Calculated properties

LAK run on Cu9 La1 Mg2 (P6_3/mmc, hexagonal), r2SCAN-optimized geometry finished: Sharvin conductance per unit area through the (0001) plane = 0.540 ×10¹⁵ S/m², Sharvin conductance per unit area through the (10-10) plane = 0.359 ×10¹⁵ S/m², Sharvin conductance per unit area through the (11-20) plane = 0.367 ×10¹⁵ S/m², Sharvin conductance per unit area through the (10-11) plane = 0.385 ×10¹⁵ S/m²
RPA+rSE@PBEsol//r2SCAN+rVV10 run on SiMe3(NMe2) adsorbed on chlorinated monoclinic HfO2(-111), with 2.3 terminal Cl and 6.9 bridging Cl per nm², molecularly adsorbed at 0.76 per nm² (remark: not checked against measurements) finished: adsorption energy (negative if bound) = -0.52 eV
PBE0-D3(BJ)//ωB97X-D3(BJ) run on the gas-phase dissociative electron attachment e⁻ + Mg(OH)2 → Mg(OH)⁻ + OH (remark: not checked against measurements) finished: thermochemical threshold at 0 K = 3.31 eV
r2SCAN+rVV10 run on unsupported 12-cation-layer ZrO2 (001) slab cleaved from the monoclinic P21/c phase, adsorbate-free (remark: not checked against measurements) finished: average net cation charge from Bader analysis in cation layer 1 from the surface, mean of both surfaces = 2.60 e, average net cation charge from Bader analysis in cation layer 2 from the surface, mean of both surfaces = 2.67 e, average net cation charge from Bader analysis in cation layer 3 from the surface, mean of both surfaces = 2.67 e, average net cation charge from Bader analysis in cation layer 4 from the surface, mean of both surfaces = 2.67 e, average net cation charge from Bader analysis in cation layer 5 from the surface, mean of both surfaces = 2.67 e, average net cation charge from Bader analysis in cation layer 6 from the surface, mean of both surfaces = 2.67 e
r2SCAN+rVV10 run on an adatom of H on free-standing monolayer 2H-WS2 (remark: not checked against measurements) finished: binding energy of the free neutral atom to the sheet (positive if bound) = 0.46 eV
transition-state theory with Eckart tunneling on ωB97M-V//ωB97X-D3(BJ) run on metathesis reaction SnCl4 + Zn(C2H5)2 → Sn(C2H5)Cl3 + Zn(C2H5)Cl in the gas phase (remark: not checked against measurements) finished: log10 of the high-pressure-limit rate constant (cm³ molecule⁻¹ s⁻¹) at 100 °C = -16.9, log10 of the high-pressure-limit rate constant (cm³ molecule⁻¹ s⁻¹) at 200 °C = -16.6, log10 of the high-pressure-limit rate constant (cm³ molecule⁻¹ s⁻¹) at 300 °C = -16.4, log10 of the high-pressure-limit rate constant (cm³ molecule⁻¹ s⁻¹) at 400 °C = -16.2
transition-state theory on optB88-vdW//r2SCAN+rVV10 run on bare Ru(0001) surface, reaction [C5H6O2]H* + HfCl4 → [C5H6O2]HfCl3* + HCl at a full inhibitor layer of acetylacetone (enol) (bound by Hacac → C5H7O2* + ½ H2; 2.5 per nm²), cell footprint 1.57 nm², gas pressure set to 10 Pa (remark: not checked against measurements; with estimated vibrations) finished: log10[k(250 °C)/s⁻¹] for the adsorbed precursor state reacting = 0.7
r2SCAN on r2SCAN+rVV10 geometries run on hydrogenated amorphous silicon carbonitride (SiCN:H) with 21% H (modelled as Si46N32C26H28), reaction Si-H + NH3 → Si-NH2 + H2 of one molecule with one Si-H bond, at one 1.47 Å bond picked as typical, with the attacked Si bonded to 1 H, 2 N and 1 C, and the leaving H to 1 Si (remark: the same calculation in r2SCAN+rVV10 missed its lab check on reaction energies; the glass is a bond-switching model; this glass's gap and easiest reactions may be those of defects) finished: reaction energy (relative to the gas-phase molecule and pristine glass, by-product in the gas phase, negative if exothermic) = 0.28 eV